At the LC-ωPBE-D3(BJ)/SMD//B3LYP-D4 with no outer waters and a literature proton hydration energy level, the ionization of the monoanion [Te(C6H5O7)(OH)4]⁻ to the dianion [TeO(C6H5O7)(OH)3]²⁻ and H⁺ in aqueous media (ligand, in any protonation state: citrate) (remark: the same calculation in ωB97M-V/SMD missed its lab check; the method's mean absolute error on like measurements is 4.1 log units) shows a pKa at 25 °C of 5.0.
At the DD-RSH-CAM level, H on As's site in Al2SbAs (space group P-4m2) (an ordered alloy) shows a distance from the H atom to its nearest neighbour, Al (charge +2) of 1.87 Å, a displacement of the H atom from the lattice site (charge +2) of 1.10 Å, a distance from the H atom to its nearest neighbour, Al (charge 0) of 1.79 Å, a displacement of the H atom from the lattice site (charge 0) of 1.40 Å, a distance from the H atom to its nearest neighbour, Al (charge -2) of 1.62 Å and a displacement of the H atom from the lattice site (charge -2) of 1.24 Å.
According to TASK on r2SCAN geometries, InSb (F-43m) at a substitutional C doping level of 2.3×10²⁰ cm⁻³ (In-site dopant fraction x = 1.56%) (periodic impurity array (q = 0), undoped r2SCAN+rVV10 latt. params., w/o SOC) (remark: not checked against measurements; the conduction band edge is ill-defined) has a shift on doping of the lowest level into which the conduction band edge splits of -0.527 eV, a spectral weight of the lowest level into which the conduction band edge splits of 44 %, a shift on doping of the second-lowest level into which the conduction band edge splits of 0.305 eV and a spectral weight of the second-lowest level into which the conduction band edge splits of 52 %.
According to optB88-vdW//rev-vdW-DF2, the reaction NiCp(NO)* → Ni(cyclo[CCHCHCHCH])(NO)* + H* on Ni-terminated δ-Ni2Si(100) (axes b < a < c) precovered with 15.3 Si per nm² (simulation cell of 1.05 nm² in the surface plane) (remark: the same calculation in rev-vdW-DF2 missed its lab check on clean surfaces' barriers; a lower path, on which other bonds change too, may exist; it binds differently on the clean surface) has an energy of the transition state less that on the clean surface, both relative to the gas of 1.33 eV.
At the ωB97X-D3(BJ) level, the gas-phase protolysis MoH3Cl2 + H2 → MoH4Cl + HCl shows a Mo-Cl distance (reacting bond in the first reactant) of 2.22 Å, a Mo-Cl Mayer bond order (reacting bond in the first reactant) of 1.10, a Hirshfeld charge on the Mo in the first reactant of 0.53 e, a H-H distance (reacting bond in the second reactant) of 0.76 Å and a H-H Mayer bond order (reacting bond in the second reactant) of 1.00.
At the RPBE on rescaled r2SCAN geometries level, an excess nitrogen atom in a-Ru37Ta37N26 (in one cell, at the highest saddle of the easiest endless path, with nearby atoms Ta 1.93, Ru 1.98, Ta 2.12 Å away, without zero-point energy) (remark: not checked against measurements; exchange with the host's own atoms wasn't searched, and may be easier; for H in metallic glasses such barriers are mostly above the measured ones; a learned potential made the glass) shows an activation energy of permeation (per atom, from N2 gas) of 1.28 eV and an activation energy of diffusion of 2.12 eV.
At the HSE06-D3(BJ)//r2SCAN+rVV10 level, the etch step (*O)2SiF2 + H2O(g) → (*O)SiF2(OH) + *OH (H2O breaking the Si-O back bond; once the site has reacted with 1 HF) on amorphous SiO2 surface with 1.4 free OH/nm² (Si site with initial bond lengths Si-F 1.58, 1.58 Å and Si-O 1.59, 1.61 Å, breaking the 1.61 Å bond, 1.45 nm² cell) (remark: not checked against measurements; one patch of a glass that a learned potential made; one site of one small amorphous model; the surface is metastable, as it has a lower form) shows an adsorption energy before reaction (negative if bound) of -0.41 eV and a reaction energy (from the separated reactants to the product) of -0.81 eV.
According to RPBE//r2SCAN+rVV10, the reaction H2O(g) → OH* + H* (dissociative adsorption; OH goes to the Al atom and H to the Sb atom) at two bonded surface atoms (bare Al and bare Sb) on bare AlSb(110) (1.61 nm² slab cell) (remark: r2SCAN+rVV10 missed its lab check on barriers) has an activation barrier (from the adsorbed state) of 1.02 eV, a transition-state energy (relative to the separated reactants) of 0.31 eV and a reverse barrier of 0.80 eV.